Simulation summary

cubic ZnS:I (F-43m) with I_S on 3.12% of S sites, 8.0×10²⁰ cm⁻³, periodic array of neutral dopants, at the undoped r2SCAN lattice, no spin-orbit coupling | TASK on r2SCAN geometries (remark: not checked against measurements) | Fermi level above the conduction band edge (undoped host with as many electrons in rigid bands) 0.859 eV | density of states at the Fermi level (undoped host with as many electrons in rigid bands) 4.5e+21 per eV per cm³
P6_3mc ZnO with a substitutional As_Zn concentration of 5.9×10²⁰ cm⁻³ (1.39% of Zn sites), periodic array of neutral dopants, at the undoped r2SCAN lattice, site symmetry m, no spin-orbit coupling | TASK on r2SCAN geometries (remark: not checked against measurements; another form is close in energy, and other methods may prefer it) | Fermi level above the conduction band edge (undoped host with as many electrons in rigid bands) 0.789 eV | density of states at the Fermi level (undoped host with as many electrons in rigid bands) 1.4e+21 per eV per cm³
α-Ga2O3 (R-3c) with F on 4.17% of the O sites (2.6×10²¹ cm⁻³), periodic array of neutral dopants, at the undoped r2SCAN lattice, no spin-orbit coupling | HSE06 on r2SCAN geometries (remark: not checked against measurements) | Fermi level above the conduction band edge (undoped host with as many electrons in jellium) 1.926 eV
cubic SrTiO₃:Nb (Pm-3m) with Nb_Ti on 3.7% of Ti sites, 6.2×10²⁰ cm⁻³, periodic array of neutral dopants, at the undoped r2SCAN lattice, no spin-orbit coupling | r2SCAN meta-GGA (remark: not checked against measurements; forms that distort the whole host were lower) | Fermi level above the conduction band edge 0.114 eV
2H-WSe₂:Br (P63/mmc, [Br] = 6.7×10²⁰ cm⁻³, 2.08% of Se sites), bulk layered crystal, periodic array of neutral dopants, at the undoped r2SCAN+rVV10 lattice, no spin-orbit coupling | LAK on r2SCAN+rVV10 geometries (remark: not checked against measurements; the sampled k-points may miss some valleys) | Fermi level above the conduction band edge (undoped host with as many electrons in jellium) 0.161 eV
heavily phosphorus-doped Si₃Ge (P-4m2, doping concentration 3.8 × 10²⁰ cm⁻³, 1.04% of the Si sublattice), ordered alloy, periodic array of neutral dopants, site beside 4 Si, at the undoped r2SCAN lattice, site symmetry -42m, no spin-orbit coupling | TASK on r2SCAN geometries (remark: not checked against measurements; another form is close in energy, and other methods may prefer it) | Fermi level above the conduction band edge (undoped host with as many electrons in rigid bands) 0.347 eV | density of states at the Fermi level (undoped host with as many electrons in rigid bands) 2.8e+21 per eV per cm³
Ti-doped InGaZnO₄ (R3m, 25% of Zn sites substituted, 3.1×10²¹ cm⁻³), crystal with Ga and Zn in separate layers, periodic array of neutral dopants, at the undoped r2SCAN lattice, site symmetry m, no spin-orbit coupling | LAK on r2SCAN geometries (remark: not checked against measurements; another form is close in energy, and other methods may prefer it) | Fermi level above the conduction band edge (undoped host with as many electrons in jellium) 1.961 eV